{"formula": "KBa2AsO", "sg": "P4/mmm", "xc": "r2SCAN+SOC", "valence-band spin splitting [meV]": 0.00, "linear spin-splitting coefficient for holes [eV Å]": 0.00, "SOC-induced conduction-band spin splitting [meV]": 0.00, "CB spin-splitting coefficient α [eV Å]": 0.00}